Simulation summary

We ran r2SCAN+rVV10 on monoclinic copper dinitrate (P21/c) and found that its enthalpy of formation is -0.39 eV per atom. Experimentally, Cu(NO3)2 (phase not stated) has a formation enthalpy of -303 kJ/mol, or -0.349 eV/atom (298 K).
We ran r2SCAN on orthorhombic SrNb2O4 (Pmm2) and found that its enthalpy of formation is -2.89 eV per atom.